First-principles data

BaFBr (P4/nmm, tetragonal), on the lattice of BaFCl / r2SCAN / mean electron effective mass: 0.47 electron masses
BaSrF2Cl2 (Imma), +1% uniaxial strain along [010] / r2SCAN+D4 / mean electron effective mass: 0.57 electron masses
ScSbSe₂Te (R3m, rhombohedral) / r2SCAN+rVV10 / mean electron effective mass: 0.62 electron masses
MgCdZnO₃ (P3m1, trigonal), -0.75% uniaxial strain along [1-100] / GLLB-SC / mean electron effective mass: 0.26 electron masses
scandium sesquioxide (R3m, rhombohedral), +2.4% uniaxial strain along [11-20], other dimensions held / PBEsol (remark: doubtful) / mean electron effective mass: 0.90 electron masses
Zn₄SSe₂Te (Ama2, orthorhombic) / GLLB-SC / mean electron effective mass: 0.13 electron masses
ordered Hf₀.₂₅Zr₀.₇₅O₂ (Pmmm, orthorhombic), at 9 GPa / r2SCAN / mean electron effective mass: 0.85 electron masses
InGaAlN₃ (Cm, monoclinic), +2.4% biaxial strain in the (010) plane / PBE / mean electron effective mass: 0.13 electron masses
ordered In₀.₅Ga₁.₅O₃ (Cm, monoclinic) / PBEsol / mean electron effective mass: 0.22 electron masses
AuAlTi₂O₆ (Pmm2, orthorhombic) / PBEsol / mean electron effective mass: 2.97 electron masses
Ga₂AlPAs₂ (P3m1, trigonal), -0.75% biaxial strain in the (11-20) plane / PBEsol (remark: doubtful) / mean electron effective mass: 0.07 electron masses
Ba₂SnGeF₁₂ (C2/m, monoclinic) / optB86b-vdW / mean electron effective mass: 0.71 electron masses
indium gallium zinc oxide (R3m, rhombohedral), +2% uniaxial strain along [11-20], other dimensions held / PBEsol / mean electron effective mass: 0.18 electron masses [observed: unstrained InGaZnO4 (amorphous): electron mass 0.34 m_e]
BaSrZrSnO6 (P4/nmm) / PBEsol (remark: doubtful) / mean electron effective mass: 0.43 electron masses
CuMnO₂ (P1̄, triclinic), +1.5% uniaxial strain along [001] / PBE / mean electron effective mass: 0.95 electron masses
BaCaTi₂O₆ (P4/mmm, tetragonal) / PBEsol / mean electron effective mass: 0.55 electron masses
InBiC₃N₆ (R3c, rhombohedral) / r2SCAN / mean electron effective mass: 1.37 electron masses
ZrSSe, sheet / PBEsol / mean electron effective mass: 0.39 electron masses
BiPb2TaO6 (Fm-3m) / PBE / mean electron effective mass: 0.34 electron masses
Be₂ZnCl₆ (C222, orthorhombic) / r2SCAN / mean electron effective mass: 0.69 electron masses
3C-SiC (F-43m), -1.5% uniaxial strain along [001] / PBE (remark: doubtful: the result may have an error that comes from the set-up or the analysis) / mean electron effective mass: 0.30 electron masses [observed: unstrained SiC (zincblende, F-43m): electron mass 0.31 m_e]
Zn4SSeTe2 (P3m1) / r2SCAN / mean electron effective mass: 0.16 electron masses
magnesium aluminium oxide (R3m, rhombohedral), -1.5% biaxial strain in the (0001) plane / revPBE / mean electron effective mass: 0.39 electron masses
Ga₂Al₂AsSb₃ (R3m, rhombohedral), -2.25% uniaxial strain along [0001], other dimensions held / r2SCAN / mean electron effective mass: 0.20 electron masses
YSi₂NbO₈ (I4̄, tetragonal) / PBE (remark: doubtful: the k-points may have missed a band edge, or a crossing of bands) / mean electron effective mass: 4.48 electron masses
LiAuI₄ (P2₁/c, monoclinic), +1.5% biaxial strain in the (001) plane / LDA / mean electron effective mass: 0.52 electron masses
In₂GaSb₃S₉, ultrathin sheet / PBE / mean electron effective mass: 0.19 electron masses
In₂GaAlO₆ (Cm, monoclinic), +1% biaxial strain in the (100) plane / PBE / mean electron effective mass: 0.22 electron masses
K₃TaNb₂O₉ (Cm, monoclinic), +3% biaxial strain in the (001) plane / PBEsol / mean electron effective mass: 0.54 electron masses
Cu₄In₃GaO₈ (P2/m, monoclinic), +3% uniaxial strain along [100] / PBEsol / mean electron effective mass: 0.48 electron masses
CaHfS3 (P3m1) / WC / mean electron effective mass: 0.85 electron masses
lonsdaleite (carbon) (P6₃/mmc, hexagonal), +1.6% biaxial strain in the (0001) plane, other dimensions held / non-SCC DFTB (tight binding) / mean electron effective mass: 0.50 electron masses [observed: unstrained C (diamond, Fd-3m): electron mass 0.386 m_e (single crystal, conductivity, time-resolved cyclotron resonance)]